{"compound": "ordered Ca3Sn0.25Si0.75O", "space_group": "Pm", "method": "r2SCAN", "remark": "doubtful: the cell and its end members may not have kept one structure", "ΔE_mix vs. Pnma Ca3SiO and Pnma Ca3SnO [meV per atom]": 4.762}